Computed values

At the PBEsol level, TaTiSi (P4/mbm) shows a bulk modulus of 188 GPa.
According to PBEsol, a (100)-oriented slab of ruthenium diboride (about 10 Å thick, with Ir for the outermost Ru) has a work function of 5.29 eV.
At the LDA level, a neutral missing Ti atom (V_Ti) (site 5 of 5) in Ti4Ir3 (P-1) (28-atom cell, Ti-rich) (remark: doubtful: it includes the strain energy of another functional's geometry) shows a formation energy of 3.28 eV.
According to PET-MAD-S 1.6 (machine-learned potential), ZrTi6Sb6 (P6/mmm) has a formation energy of -0.63 eV per atom.
According to rVV10, GeBiGaTe4 (C2/m) has a volume of 31.5 Å³ per atom.
At the r2SCAN level, Ir2Al8Ge (C2/m) shows a lattice constant a of 6.928 Å, a lattice constant b of 14.25 Å, a lattice constant c of 4.702 Å, a density of 6.543 g/cm³, a mean distance to the nearest neighbour of 2.534 Å and a β of the conventional cell of 132.6 °.
At the HSE06 level, neutral interstitial Ga (Ga_i) in In3GaP2As2 (Fmm2) (32-atom cell, from the pure elements) (remark: doubtful: it includes the strain energy of another functional's geometry) shows a formation energy of 3.10 eV.
According to PBEsol, TlTaF6 (R-3) has a lattice constant a of 6.169 Å and a lattice constant c of 16.71 Å.
At the PBEsol level, the (110) surface of TiRhAs (F-43m) (10.3 Å film) shows an ionization potential of 4.18 eV.
At the SevenNet-l3i5+D3(BJ) (machine-learned potential) level, neutral O in an interstitial position (O_i) in Hf3TiS4Se4 (P-3m1) (36-atom cell, from the pure elements) shows a formation energy of -2.17 eV.
According to PBEsol, neutral Cu in an interstitial position (Cu_i) in SrNi2TeO6 (R3) (40-atom cell, from the pure elements) has a formation energy of 2.03 eV.
At the r2SCAN+rVV10 level, an atomically thin sheet of TiCo2Se3 (P21/m) (2 layers) shows a net magnetic moment of 0.64 μB per atom.
At the SevenNet-l3i5 (machine-learned potential) level, vanadium substituting for Cr in Ta3CrC4 (P4/mmm) (1 in 4) shows a substitution energy of -1.47 eV.
At the vdW-DF3-opt1 level, Ca5InGa2 (I4/mcm) (remark: doubtful: it includes the strain energy of another functional's geometry) shows a formation energy of -0.45 eV per atom.
At the SCAN+rVV10 level, Ca2Pt3InGa4 (P-4m2) shows a density of states within about 0.4 eV of the Fermi level of 0.426 states/eV per atom.
At the HSE06 level, the (110) surface of Cr3C2 (Cmcm) (10.7 Å film) shows a calculated band gap of 0.00 eV. Experiment gives bulk Cr3C2 (Pnma) a band gap of 0 eV (metallic, no gap).
According to rVV10, OsOF3 (Cmcm) (remark: doubtful) has a density of states within about 0.2 eV of the Fermi level of 0.154 states/eV per atom.
At the WC level, the (110) surface of FeAuSb4 (P2/m) (6.3 Å film) shows a density of states within about 0.2 eV of the Fermi level of 0.461 states/eV per atom.
At the r2SCAN level, a neutral Ge antisite on the Ir site (Ge_Ir) (site 2 of 3) in Ca2Ir4ZnGe3 (P-4m2) (30-atom cell) shows a mean outward shift of the defect site's first shell of neighbours of 0.075 Å and a largest shift of a host atom of 0.076 Å.
At the r2SCAN level, the (110) MgPd2Cu surface (Fm-3m) (8.6 Å film) shows a surface energy of 1.40 J/m².
According to PBEsol+SOC, Co substituting for Cu in 3R β-CuCNS (R3m) (25% Co) has a net spin moment of the cell of 1.998 μB, a largest spin moment on one atom of 1.615 μB and a largest orbital moment on one atom, in size of 0.167 μB.
According to PET-OMat-S (machine-learned potential), the (11-20) surface of Ag3Al (P-6m2) (8.7 Å film) has a surface energy of 0.89 J/m².
According to r2SCAN, Pd5Sn (R32) has a lattice constant a of 4.839 Å, a lattice constant c of 13.88 Å, a density of 11.52 g/cm³, a mean distance to the nearest neighbour of 2.790 Å and a mean distance from Pd to its 12 nearest neighbours of 2.807 Å.
According to HSE06, the (001) Na2HgF4 surface (C2/m) (5.1 Å film) has an electron affinity of 3.26 eV.
According to PBEsol, Te substituting for Br (3-fold site) in Rb2PoBr6 (I4/m) (1 in 24) has a net spin moment of the cell of 1 μB and a largest spin moment on one atom of 0.478 μB.
At the PBEsol level, a neutral missing Co atom (V_Co) (next to 10 Co and 2 Rh) in RhCo8 (I4/mmm) (27-atom cell, Rh-rich) shows a formation energy of 1.92 eV.
According to LDA, KAgF6 (R-3m) has an elastic constant C33 of 86.04 GPa, an elastic constant C44 of 4.11 GPa, a Poisson's ratio (Hill average) of 0.370, a longitudinal speed of sound in a polycrystal of 3.661 km/s, a transverse speed of sound in a polycrystal of 1.663 km/s and an elastic Debye temperature of 236.9 K.
At the PBEsol level, Ta2MnRu3 (P4/mmm) shows a lattice constant a of 3.133 Å, a lattice constant c of 9.049 Å, a density of 13.46 g/cm³, a mean distance to the nearest neighbour of 2.659 Å and a mean distance from Ta to its 14 nearest neighbours of 2.872 Å.
At the LDA level, an atomically thin sheet of TiSnPtS6 (R3) (4 layers) (remark: doubtful: the cells may differ in a second way, such as a distortion that only some of them made, so their differences needn't come from the stated change) shows an electron affinity of 5.97 eV.
At the HSE06 level, Cu substituting for Ag (Cu_Ag) in Pt3Ag (P-6m2) (1 in 9) shows a substitution energy of -0.26 eV.
At the BEEF-vdW level, BaCaZn (P4/nmm) (remark: doubtful: it includes the strain energy of another functional's geometry) shows a formation energy of -0.17 eV per atom.
At the MACE-MPA-0 (machine-learned potential) level, a neutral missing Cu atom (V_Cu) (10-fold site) in cuprous telluride (Cmcm) (36-atom cell, Te-rich) (remark: doubtful: it includes the strain energy of another functional's geometry) shows a formation energy of 0.42 eV.